Crystal, Symmetry, System, Theory, Result
Co2PtFeMn2, P4mm, -, PBEsol+DMFT, largest long-lived d-shell local moment in the paramagnetic state 3.528 μB; maximum short-time (τ = 0) d-shell moment 3.694 μB
CsSbN2, Fd-3m, at 2 GPa, r²SCAN+D3(BJ), calculated minimum direct energy gap 0.853 eV